Q: What does PBEsol give for tetragonal Fe9BeAl17 (I4mm)?
A: The full-QHA αV/3 at 300 K (PBEsol) is 10.7 ppm/°C and the fraction of the positive contribution to thermal expansion canceled by modes with negative Grüneisen parameters at 300 K (PBEsol) is 0.00 %.